[hybrid DFT (HSE06)] 4H-SiC (P63mc), vanadium (V, which isn't a vacancy) on Si's site next to a vacancy of Si, 4H polytype, charge -2, spin 1/2, on the hexagonal site of Si and the quasi-cubic site of Si, about C1 symmetry, nucleus: Si with 4 C at 1.82 to 1.91 Å, 1.82 Å from the atom with the most spin (remark: the ground state is unsure; the isotropic part lacks core polarization): ²⁹Si Fermi contact term = 28.5 MHz, axial component b of the ²⁹Si hyperfine tensor (A∥ = a + 2b) = 0.76 MHz
[PBEsol on HSE06 geometries] silicon-I, S–Au complex (SSi–AuSi), charge +1, spin 1, about C3v symmetry, nucleus: Si with 4 Si at 2.34 to 2.36 Å, 3.85 Å from the atom with the most spin, mean of 6 alike (remark: the ground state is unsure; the isotropic part lacks core polarization): ²⁹Si Fermi contact term = -8.08 MHz, axial component b of the ²⁹Si hyperfine tensor (A∥ = a + 2b) = -2.02 MHz
[hybrid DFT (HSE06)] alpha-quartz silica, O–Zr complex (O_i–Zr_Si), charge +1, spin 1/2, about C1 symmetry, nucleus: Si with 4 O at 1.60 to 1.63 Å, 4.16 Å from the atom with the most spin (remark: the isotropic part lacks core polarization): ²⁹Si Fermi contact term = -0.08 MHz, axial component b of the ²⁹Si hyperfine tensor (A∥ = a + 2b) = -0.22 MHz
[r²SCAN on HSE06 geometries] beta-silicon nitride (P6_3/m), Os substituting for Si (OsSi), charge +1, spin 1/2, about Cs symmetry, nucleus: Si with 4 N at 1.73 to 1.75 Å, 3.26 Å from the atom with the most spin, mean of 2 alike (remark: the isotropic part lacks core polarization): ²⁹Si Fermi contact term = -25.0 MHz, axial component b of the ²⁹Si hyperfine tensor (A∥ = a + 2b) = -2.15 MHz